Computed values

| crystal | space group | method | calculated electronic band gap [eV] |
|---|---|---|---|
| Ga4TeSeS2 | Pm | HSE06+D3 | 1.90 |